First-principles data

Formula  Space group  Case  Theory  Remark  Result  measured
LaPd2Sb2  P4/nmm  -  r²SCAN+rVV10  -  density of states within about 0.4 eV of the Fermi level 0.366 states/eV per atom  -
HfPtS2Se2  Pm  sheet, 2 layers  LDA  doubtful  electron affinity 5.72 eV  -
geikielite (magnesium titanium trioxide)  R-3  Sb at the Mg position (Sb_Mg), 1 in 8  PBEsol  -  net spin moment of the cell 1.001 μB; largest spin moment on one atom 0.166 μB  -
TiPtSi  Pnma  (010) slab, 3.8 Å film  optB88-vdW  -  work function 4.40 eV  -
γ′-Ni3Al  Pm-3m  (111) surface, 4.1 Å film  r²SCAN  -  theoretical band gap 0.00 eV  bulk Ni3Al (Cu3Au type, Pm-3m): band gap 0 eV (a metal, no gap)
TiTaRuCo  P4mm  Ni substituting for Co, 25% Ni  LDA  -  density of states within about 0.4 eV of the Fermi level 0.993 states/eV per atom; spin polarisation near the Fermi level 0.56 %; net spin moment of the cell 0.790 μB; largest spin moment on one atom 0.227 μB  -
low cristobalite (silicon(IV) oxide)  -  neutral Si vacancy (V_Si), 24-atom cell  LDA  -  net spin moment of the cell 4 μB; largest spin moment on one atom 0.944 μB  -
Pd2SiGe  Pmc2_1  -  MS2  doubtful: it includes the strain energy of another functional's geometry  formation energy -0.48 eV per atom  -